First-principles data

zinc-blende GaP [F-43m], Cd on Ga's site next to Cd on Ga's site, charge -1, spin 1/2, about C2v symmetry, nucleus: P with 2 Ga at 2.30 Å and 2 Cd at 2.52 Å, with the most spin by PBEsol on HSE06 geometries (remark: the isotropic part lacks core polarization; in a test radical the isotropic part was over 25% off the all-electron value) => isotropic ³¹P hyperfine coupling a 55.1 MHz, axial ³¹P hyperfine coupling b (A∥ = a + 2b) 83.3 MHz